Computed values

B3LYP-D4/C-PCM run on first intermediate in the aqueous oxidation of the Ge-Si bond of GeH(OH)2-SiH3 (a cluster model of SiGe) by H2O2, 3 further explicit waters, etchant at 1 mol/L, multistep oxidation; at this point: with the bond whole finished: Ge-Si distance (bond to the leaving group) = 2.419 Å
B3LYP-D4/C-PCM run on second transition state in the aqueous oxidation of the Ge-Si bond of GeH2(OH)-SiH3 (a cluster model of SiGe) by peracetic acid, 3 further explicit waters, etchant at 1 mol/L, multistep oxidation; at this point: Ge-O forms, Ge-Si breaks, O-O breaks and 2 H transfers finished: Ge-Si distance (bond to the leaving group) = 2.478 Å, magnitude of the imaginary frequency = 472 cm-1, Ge-O distance (forming bond) = 2.674 Å, angle between the forming bond and the bond to the leaving group = 40 degrees
B3LYP-D4/C-PCM run on first intermediate in the aqueous oxidation of the Ge-Si bond of Ge(SiH3)(OH)2-SiH3 (a cluster model of SiGe) by H2O2 with H3O⁺, 3 further explicit waters, etchant at 1 mol/L, its parts already together, multistep oxidation; at this point: with the bond whole finished: Ge-Si distance (bond to the leaving group) = 2.449 Å
B3LYP-D4/C-PCM run on intermediate species in Ge–Si bond rupture via F⁻ attack on GeH(SiH3)2-SiH3 (a molecular model of SiGe) in aqueous medium, 3 further explicit waters, etchant at 1 mol/L, direct path with no adduct; at this point: with the bond broken and a new group on the center finished: Ge-Si distance (bond to the leaving group) = 4.430 Å
B3LYP-D4/C-PCM run on fourth transition state in the aqueous oxidation of the Ge-Si bond of Ge(SiH3)(OH)2-SiH3 (a cluster model of SiGe) by HO2⁻, 2 further explicit waters, etchant at 1 mol/L, multistep oxidation; at this point: Ge-O forms and O-O breaks finished: Ge-Si distance (bond to the leaving group) = 2.826 Å, magnitude of the imaginary frequency = 246 cm-1, Ge-O distance (forming bond) = 2.593 Å, angle between the forming bond and the bond to the leaving group = 37 degrees
ωB97X-D3(BJ) run on gaseous Ge(SiMe3)Cl3⁻, doublet, anion of: trichloro(trimethylsilyl)germane finished: Ge-Si distance = 2.386 Å, shortest Ge-Cl distance (center to ligand) = 2.237 Å, longest Ge-Cl distance (center to ligand) = 2.406 Å, smallest Cl-Ge-Cl angle = 101 degrees, largest Cl-Ge-Cl angle = 153 degrees, smallest Cl-Ge-Si angle = 96 degrees
B3LYP-D4/C-PCM run on intermediate in the aqueous cleavage of the Ge-Si bond of GeH2(OH)-SiH3 (a cluster model of SiGe) by water, 3 further explicit waters, in pure water, direct path with no adduct; at this point: with the bond broken and a new group on the center finished: Ge-Si distance (bond to the leaving group) = 4.320 Å
B3LYP-D4/C-PCM run on TS2 for Ge–Si cleavage in Ge(OH)3-SiH3 (SiGe cluster model) by F⁻ in water, 3 further explicit waters, etchant at 1 mol/L, associative path; at this point: Ge-Si breaks finished: Ge-Si distance (bond to the leaving group) = 3.488 Å, magnitude of the imaginary frequency = 119 cm-1